| compound | symmetry | case | theory | remark | result |
|---|---|---|---|---|---|
| AlInS₃ | R3c | - | PBE0@PBE | - | calculated bandgap energy 3.01 eV |
| ZnMn₄O₈ | C2/m | +1.6% biaxial strain in the (001) plane | DFT-PBE | - | distance from oxygen to the furthest atom in its first coordination sphere 2.199 Å; (001) out-of-plane strain -1.186 % |
| ordered K₀.₅Na₀.₅Cl | P-3m1 | +1.5% biaxial strain in the (0001) plane | DFT-PBE | without LO-TO splitting | top zone-centre optical mode 194 cm^-1 |
| VTa₃O₁₀ | Pm | +2% biaxial strain in the (001) plane, other dimensions held | SevenNet-0 (machine-learned potential) | - | energy relative to the unstrained structure 12.38 meV atom⁻¹; mean in-plane stress (negative in compression) 6.091 GPa |